Compound	Symmetry	Method	Remark	Result
HfMoSi	P3m1, No. 156	GGA-PBEsol	without LO-TO splitting	top zone-centre optical mode 427 cm⁻¹
Hf2CN	P-3m1	r²SCAN	-	heat of formation -1.38 eV per atom